DFT results

Calculations on a Mo atom (bonded to 2 O and 2 Cl, and to 2 O of the surface) of intact adsorbed MoO2Cl2 on a-HfO2 (6.7 OH/nm²) (areal coverage of 0.84 per square nanometer) with r²SCAN on r²SCAN+rVV10 geometries (remark: one small patch, and a learned potential made the glass; less sure, as electrons probably drifted into a level that the hole pulls down) yield a Bader atomic charge q(Mo) in the core-hole final state, hole charge counted of 2.29 e and a change in adsorbate Bader electron population from the ground state to the core-hole state (overestimates electron transfer) of 0.44.

With r²SCAN, we obtain for an As dangling bond backed by one As atom, one Ga atom and one In atom near the Al2O3 interface with the As-terminated (001) face of In0.5Ga0.5As (1.4 Å into the In0.5Ga0.5As from interface 2, the lower As-terminated (001) face of In0.5Ga0.5As against Al2O3, total charge 0, reaction: among the atoms of As• + H2O, a step that breaks O-H and forms As-H) (remark: one path at one site in one model; not checked against measurements) a relative energy of the final state (zero: separated neutral dangling bond and H2O gas molecule) of -1.06 eV.

Calculations on a surface Ir atom (bonded to 9 Ir, and to Cl of the adsorbate; 1.2 Å below the adsorbate-free surface's top heavy atom) beside intact adsorbed Si2Cl6 on Ir(111) surface with a 1/4 ML (2×2) oxygen overlayer in fcc hollow sites (areal coverage of 0.98 per square nanometer) with r²SCAN+rVV10 (remark: at best metastable, as a reacted form is lower) yield a d_min(Ir–Ir) of 2.70 Å, a longest Ir–Ir bond of 2.73 Å and a surface–adsorbate Ir–Cl bond length of 2.71 Å.

With HSE06 on r²SCAN geometries, we obtain for a Ga atom (bonded to 4 O; 3.97 Å from the defect) at interstitial H (charge +1; as a hydroxyl; nearest metals Zn at 2.2 Å, Zn at 2.4 Å, Zn at 2.7 Å, In at 2.7 Å and In at 2.9 Å) in amorphous InGaZnO4 (remark: such values missed their lab check; a learned potential made the glass) a C_Q(⁷¹Ga) of 7.9 MHz.

With r²SCAN-D4/SMD//B3LYP-D4, we obtain for the aqueous cleavage of the Si-O bond of Si(OH)F2-OSiH3 (a cluster model of SiO2) by HF2⁻ (6 further explicit waters, etchant at 1 mol/L, associative path) (remark: this method missed its lab check) a ΔG‡ of TS4 (Si–O bond scission) measured from the separated reactants at 25 °C of 6.8 kJ/mol and a relative Gibbs energy of the post-reaction complex (25 °C, separated reactants as zero) of -15.3 kJ/mol.

With r²SCAN+rVV10, we obtain for the reaction N-H* + Hf(MeCp)2Me(OMe) → N-Hf(MeCp)2Me* + MeOH (Hf(MeCp)2Me(OMe) = methoxo(methyl)bis(methylcyclopentadienyl)hafnium) at a full inhibitor layer of acetylacetone (enol) (bound by Hacac + NH2* → C5H7O2* + NH3; 3.4 per nm²), less one molecule per cell, on amorphous Si3N4 with 4.3 NH2 and 4.3 NH per nm² (1.16 nm² cell) (remark: not checked against measurements; a higher saddle may lie on the way; a spectator ligand has slipped on or left its metal; its edge-sharing tetrahedra may be unusually reactive; one patch of a glass that a learned potential made; the slab has a lower form) a transition-state energy relative to the separated reactants of 2.49 eV, an Ea from the adsorbed state of 3.41 eV and an ETS(inhibited) − ETS(uninhibited), each at its best site of 2.57 eV.

Calculations on the reaction AlH3(NMe3) → AlH3* + NMe3 (AlH3(NMe3) = trihydrido(trimethylamine)aluminium) on methylated amorphous SiO2 (a model of SiOCH), with 2.8 Si-CH3 and 1.4 OH per nm² (1.45 nm² cell) with r²SCAN+rVV10 (remark: one patch of a glass that a learned potential made; the saddle may be that of another motion; the slab may have a lower form) yield an Al–O separation at the saddle point for the bond that forms of 2.02 Å, a dTS(Al–N) of the bond cleaved in the reaction of 3.37 Å and a lower limit on the imaginary-mode wavenumber at the TS of 85 1/cm.

Calculations on C on Al's site in α-Al2O3 (space group R-3c) (charge 0, spin 1/2, about C3 symmetry, nucleus: Al with 6 O at 1.83 to 2.12 Å, 3.17 Å from the atom with the most spin, mean of 3 alike) with DD-PBE0 on HSE06 geometries yield a quadrupole coupling constant CQ(²⁷Al) of 4.97 MHz and a spin-up minus spin-down electron count in the atom's Voronoi cell of 0.006 electrons.

With LAK + Landauer transport, we obtain for the Si-terminated fluorite NiSi2(111) / 7 atomic planes of Ti-terminated rock-salt TiN(111) / Si-terminated fluorite NiSi2(111) junction (films in order from the bottom, supercell of 7/12/7 surface cells, strained ≤ 1.9% to match, close-packed rows of each film at 11° then 11° to those of the film below, lower and upper leads as twin variants) (remark: the same calculation in r2SCAN missed its lab check on sharp joins of pure metals; an idealized interface) a Sharvin-corrected specific resistance of 7.66 fΩ m², a mean electron reflection probability of 80.2 % and a Landauer G/A of 0.1047 ×10¹⁵ S/m².

With HSE06 on r²SCAN+rVV10 geometries, we obtain for antipolar orthorhombic (Pbca) ZrO2 co-doped with 3.12 cat.% Y and 3.12 cat.% Ta (cell and ions relaxed to zero stress, single Zr30YTaO64 SQS cell) (remark: not checked against measurements) a highest occupied energy level vs. that of the polar Pca2_1 polymorph, aligned on the anions of -0.13 eV and a conduction band minimum relative to that of the polar Pca21 phase (aligned at the anions) of -0.12 eV.

Calculations on the reaction SiH2Cl* + H* → SiH2* + HCl(g) (elimination from an adsorbed fragment; the group's Cl leaves with the other site's H, and its Si atom bonds to that site) at the two atoms of one dimer (Si-SiH2Cl and Si-H) on otherwise H-covered Si(001)-2×1 (2.36 nm² cell) with RPBE//r²SCAN+rVV10 (remark: not checked against measurements) yield a reaction energy to the separated products of 1.83 eV, an energy of reaction to the adsorbed products (desorption not included) of 1.90 eV and a product desorption energy of -0.07 eV.

Calculations on the aqueous-phase reaction of HF2⁻ with Si(SiH3)2(OH)-SiH3 (Si cluster model) that breaks the Si-Si bond (associative pathway, 6 additional explicit waters, etchant concentration 1 mol/L) with ωB97M-V/SMD//B3LYP-D4 (remark: this method missed its lab check) yield an electronic part (gas phase) of the Gibbs activation barrier at 25 °C of 14.5 kJ/mol, a continuum solvation component of the Gibbs free energy barrier at 25 °C of 25.8 kJ/mol, a ZPE contribution to ΔG‡ at 25 °C of -3.9 kJ/mol, a thermal enthalpy part of the Gibbs energy barrier at 25 °C of 3.6 kJ/mol and an entropy term (-TΔS) of the free energy barrier at 25 °C of 44.8 kJ/mol.

Calculations on the dissociation of adsorbed BH2Cl into adsorbed BHCl and H on W(110) with rev-vdW-DF2 (remark: this method missed its lab check) yield an ETS − EIS, with the adsorbed reactant as initial state of 0.47 eV and an ETS − E(gas-phase reactant) of -2.40 eV.

Calculations on a metal-ferroelectric-metal stack of (001)-oriented Pca2_1 Hf0.5Zr0.5O2 and Si-terminated CoSi2(001) at zero bias (8 cation planes thick, ordered alloy, fluorite-type CoSi2 strained to fit the film, abrupt single-domain model, polarization counted from cubic fluorite, with 1 O removed for each outermost cation at its top interface, polarized away from the top interface) with r²SCAN+rVV10 (remark: not checked against measurements) yield a mean cation–anion relative polar displacement along the plane normal in the bulk of 0.29 Å.

Calculations on a free pair of neutral rubidium and barium atoms (lowest-lying state found, measured from the free-atom dissociation limit) with scalar-relativistic LDA (remark: not checked against measurements) yield a pair interaction energy at an interatomic distance of 3.75 Å of -0.141 eV and a pair interaction energy at an interatomic distance of 4 Å of -0.274 eV.

Calculations on the H(i)-O(i) associate in bixbyite indium(III) oxide (charge +1, C1 symmetry, local vibrational mode: the 3rd highest of 4, a bend or wag of H across its bond to O) with HSE06 at r²SCAN's lattice yield a vibrational wavenumber in the harmonic approximation using a cell with 80 sites and a single k point of 1044 1/cm.

With rev-vdW-DF2, we obtain for the reaction AlH2(Me-amd)* → AlH2* + Me-amd* on Al-terminated θ-CuAl2(001) (Me-amd: N,N'-dimethylacetamidinate) (remark: this method missed its lab check; DFT didn't follow the whole path) an ETS − EIS, with the adsorbed reactant as initial state of 0.71 eV and an ETS − E(gas-phase reactant) of -1.47 eV.

With rev-vdW-DF2 on r²SCAN+rVV10 geometries, we obtain for one Si atom on free-standing monolayer h-BN with a single N vacancy (the relaxed defect's two sides differ, and one is called the upper) (remark: r2SCAN+rVV10 missed the one such barrier measured; partly strain, at r2SCAN+rVV10's lattice constant) an ETS for permeation (relative to the free atom) of -1.94 eV and an energy relative to an adatom on the pristine sheet (at the transition state for passing through) of -1.17 eV.

With r²SCAN, we obtain for S impurity at the Sigma 11 (332) symmetric tilt boundary about [1-10] in fcc Cu (replacing copper 1.1 Å from the grain-boundary plane, one solute atom for every 1.20 nm²) (remark: this method missed its lab check) a solute segregation energy, referenced to a substitutional site in bulk Cu (negative values favour segregation) of -0.67 eV.

Calculations on the reaction CH3NH2* → CH3NH* + H* on Si-terminated NbSi2(10-12) with rev-vdW-DF2 (remark: this method missed its lab check) yield an ETS − E(gas-phase reactant) of -0.06 eV.

Calculations on the reaction Ga(hfac)3* → Ga vacancy + Ga(hfac)3(g) at a top Ga atom (originally bonded to 5 F) on amorphous-state GaF3 (in-plane supercell area: 1.39 nm2) with ωB97M-V//r²SCAN+rVV10 (remark: not checked against measurements; a state may be metastable; crowded by its periodic images; one site of one small amorphous model) yield an etch product desorption energy of 1.72 eV.

With rev-vdW-DF2, we obtain for Si2H6(ads) → 2 SiH3(ads) on Mo(110) with 8.9 preadsorbed Cl atoms per nm² (periodic surface cell of 1.12 square nanometres) (remark: this method missed its lab check on clean surfaces' barriers; the layer rearranges into a higher form than its reference, and a lower one may exist; only an estimate, as no saddle converged) an ETS − E(separately adsorbed products) of 0.83 eV and an ETS − E(gas-phase reactant) of 1.02 eV.

Calculations on Mg(Zr) in m-zirconium dioxide (charge -1, spin 1/2, about C1 symmetry, nucleus: O with 3 Zr at 2.05 to 2.20 Å, 2.71 Å from the atom with the most spin) with PBEsol on HSE06 geometries (remark: this charge is never the stable one; the sign means little, as η is near 1) yield a ¹⁷O quadrupole coupling constant of -1.44 MHz.

With rev-vdW-DF2, we obtain for Al/Sc-terminated Al3Sc(111) with one Al atom 2.5 Å below the surface replaced by Ni a vertical offset of Ni above the highest atoms of the clean substrate of -2.56 Å, an off-center displacement of Ni of 0.09 Å, a d_min(Ni–Al) of 2.77 Å, a d_min(Ni–Sc) of 2.85 Å, an atoms-in-molecules (AIM) charge of nickel of -1.07 e and a maximum displacement of the host atoms of 0.17 Å.